r²SCAN-D4//ωB97X-D3(BJ) predicts that the reaction WF3Cl3(g) + e⁻ → WF3Cl2(g) + Cl⁻(g) (remark: not checked against measurements) has a thermochemical threshold energy at 0 K of -0.55 eV. PBE0-D3(BJ)//ωB97X-D3(BJ) gives the gas-phase dissociative ionization e⁻ + Nb(NtBu)H → Nb(NtBu) + H⁺ + 2 e⁻ (remark: not checked against measurements) a thermochemical threshold energy at 0 K of 16.32 eV. B2GP-PLYP-D3(BJ)//ωB97X-D3(BJ) gives the gas-phase dissociative electron attachment e⁻ + Ru(allyl)Cl(CO)3 → Ru(allyl)(CO)3⁻ + Cl (remark: not checked against measurements) a thermochemical threshold energy at 0 K of 1.12 eV. B2GP-PLYP-D3(BJ)//ωB97X-D3(BJ) gives the gas-phase dissociative ionization e⁻ + MoCl4(PMe3)2 → MoCl3(PMe3)2⁺ + Cl + 2 e⁻ (remark: not checked against measurements) a thermochemical threshold energy at 0 K of 9.16 eV. r²SCAN-D4//ωB97X-D3(BJ) gives the gas-phase dissociative electron attachment e⁻ + Hf(OMe) → Hf + OCH3⁻ (remark: not checked against measurements; an atom's spin-orbit lowering may be too small) a thermochemical threshold energy at 0 K of 3.73 eV. r²SCAN-D4//ωB97X-D3(BJ) predicts that the gas-phase dissociative ionization e⁻ + AlMe(iBu) → Al(iBu) + CH3⁺ + 2 e⁻ (remark: not checked against measurements) has a thermochemical threshold energy at 0 K of 12.23 eV. PBE0-D3(BJ)//ωB97X-D3(BJ) predicts that the gas-phase ion-pair formation e⁻ + GaCl(NEtMe) → GaCl⁻ + NEtMe⁺ (rearranged) + e⁻ (remark: not checked against measurements) has a thermochemical threshold energy at 0 K of 5.82 eV. B2GP-PLYP-D3(BJ)//ωB97X-D3(BJ) predicts that the gas-phase dissociative ionization e⁻ + BH2Me → BHMe⁺ + H + 2 e⁻ (remark: not checked against measurements) has a thermochemical threshold energy at 0 K of 11.30 eV. ωB97M-V//ωB97X-D3(BJ) gives the gas-phase dissociative electron attachment e⁻ + ZnMe(iBu) → Zn(iBu) + CH3⁻ (remark: not checked against measurements) a thermochemical threshold energy at 0 K of 3.08 eV. ωB97M-V//ωB97X-D3(BJ) predicts that the gas-phase dissociative electron attachment e⁻ + BCl2(OSiMe3) → BCl(OSiMe3) + Cl⁻ (remark: not checked against measurements) has a thermochemical threshold energy at 0 K of 1.66 eV. B2GP-PLYP-D3(BJ)//ωB97X-D3(BJ) gives electron-impact ion-pair formation from gas-phase SbH2(SiH3) producing SbH2⁻ and SiH3⁺ (remark: not checked against measurements) a thermochemical threshold energy at 0 K of 9.21 eV. ωB97M-V//ωB97X-D3(BJ) gives the gas-phase dissociative ionization e⁻ + SiH(vinyl) → SiH + C2H3⁺ + 2 e⁻ (remark: not checked against measurements) a thermochemical threshold energy at 0 K of 12.12 eV. CCSD(T)//ωB97X-D3(BJ) predicts that the gas-phase dissociative electron attachment e⁻ + GaMe2(SH) → GaMe2 + SH⁻ (remark: not checked against measurements) has a thermochemical threshold energy at 0 K of 1.60 eV. B2GP-PLYP-D3(BJ)//ωB97X-D3(BJ) predicts that the gas-phase dissociative ionization e⁻ + BCl(NEt2) → BCl + NEt2⁺ (rearranged) + 2 e⁻ (remark: not checked against measurements) has a thermochemical threshold energy at 0 K of 8.83 eV. CCSD(T)//ωB97X-D3(BJ) predicts that Cl⁺ fragment ion production via e⁻ + AuCl(C2H4) → Au(C2H4) + Cl⁺ + 2e⁻ in the gas phase (remark: not checked against measurements) has a thermochemical threshold energy at 0 K of 17.34 eV. CCSD(T)//ωB97X-D3(BJ) predicts that the gas-phase dissociative ionization e⁻ + GeH2Et → GeH2 + C2H5⁺ + 2 e⁻ (remark: not checked against measurements) has a thermochemical threshold energy at 0 K of 10.10 eV. r²SCAN-D4//ωB97X-D3(BJ) gives the gas-phase dissociative ionization e⁻ + BiO → Bi⁺ + O + 2 e⁻ (remark: not checked against measurements; an atom's spin-orbit lowering may be too small) a thermochemical threshold energy at 0 K of 11.16 eV. PBE0-D3(BJ)//ωB97X-D3(BJ) gives the gas-phase ion-pair formation e⁻ + AlCl3(NHMe2) → AlCl3⁻ + HNMe2⁺ + e⁻ (remark: not checked against measurements) a thermochemical threshold energy at 0 K of 8.45 eV. ωB97M-V//ωB97X-D3(BJ) gives the gas-phase ion-pair formation e⁻ + Rh(CO)(CNMe) → Rh(CNMe)⁻ + CO⁺ + e⁻ (CNMe: methyl isocyanide) (remark: not checked against measurements; unsure, as CCSD(T) disagrees) a thermochemical threshold energy at 0 K of 15.52 eV. ωB97M-V//ωB97X-D3(BJ) predicts that the gas-phase dissociative electron attachment e⁻ + GeF4(NMe3) → GeF3(NMe3) + F⁻ (remark: not checked against measurements) has a thermochemical threshold energy at 0 K of 1.91 eV. CCSD(T)//ωB97X-D3(BJ) gives the gas-phase dissociative ionization e⁻ + NiF2 → NiF⁺ + F + 2 e⁻ (remark: not checked against measurements) a thermochemical threshold energy at 0 K of 14.45 eV. CCSD(T)//ωB97X-D3(BJ) gives O⁺ fragment ion production via e⁻ + MoOF → MoF + O⁺ + 2e⁻ in the gas phase (remark: not checked against measurements; a large triples correction) a thermochemical threshold energy at 0 K of 20.12 eV. PBE0-D3(BJ)//ωB97X-D3(BJ) predicts that the gas-phase dissociative electron attachment e⁻ + TeMeBr → TeBr⁻ + CH3 (remark: not checked against measurements) has a thermochemical threshold energy at 0 K of -0.10 eV. PBE0-D3(BJ)//ωB97X-D3(BJ) gives the gas-phase dissociative electron attachment e⁻ + La(tBu)Cl2 → LaCl2⁻ + tBu (remark: not checked against measurements) a thermochemical threshold energy at 0 K of 1.27 eV.